ScFeLa$_{2}$O$_{6}$ (space group No. 148), ε_[0001] = -3%, uniaxial
functional: GGA-PBE
remark: doubtful: the run may have ended in a false, metastable or unconverged electronic or spin state
DOS within ~0.2 eV of E$_{F}$: 0.525 states/eV per atom
spin polarization around the Fermi energy: -100 %
largest local magnetic moment (spin contribution): 0.925 μ_B
strain energy: 7.120 meV/atom
σ (uniaxial, tension positive): -6.114 GPa

GaAl$_{2}$K (space group No. 216)
functional: PET-MAD-S 1.6 (machine-learned potential)
remark: without LO-TO splitting
ω$_{max}$(Γ): 233 cm-1

cubic TiPbO$_{3}$ (space group No. 221)
functional: GGA-PBE
calculated bandgap energy: 1.5 eV

Tl$_{3}$ClBr$_{2}$ (space group No. 187), -2.4% equibiaxial strain in (0001)
functional: WC
calculated bandgap energy: 2.1 eV